Simulation summary

At the PBEsol ΔSCF on HSE06 geometries level, the mean line of the regular Ga atoms inside the In0.5Ga0.5As in a stack of Al2O3 on As-terminated In0.5Ga0.5As(001) (remark: one small model of the interface; the alloy is an ordered stand-in) shows a difference of the Ga 2p binding energy from that of gaseous GaCl3 (the solid's counted from the valence band maximum of In0.5Ga0.5As, and the gas's from the vacuum level) of -9.07 eV.
According to r2SCAN ΔSCF on HSE06 geometries, the mean line of the regular Ga atoms inside the amorphous In3GaZn2O8 in a stack of amorphous Al2O3 on amorphous In3GaZn2O8 (remark: one small model of the interface) has a difference of the Ga 2p binding energy from that of gaseous GaCl3 (the solid's counted from the valence band maximum of amorphous In3GaZn2O8, and the gas's from the vacuum level) of -10.17 eV.
According to r2SCAN ΔSCF on HSE06 geometries, the mean line of the regular Ga atoms inside the Al0.25Ga0.75As in a stack of coherently strained Al0.25Ga0.75As on GaAs(001) (remark: one small model of the interface; the alloy is an ordered stand-in; includes this model's interface dipole) has a difference of the Ga 2p binding energy from that of gaseous GaCl3 (the solid's counted from the valence band maximum of GaAs, and the gas's from the vacuum level) of -9.39 eV.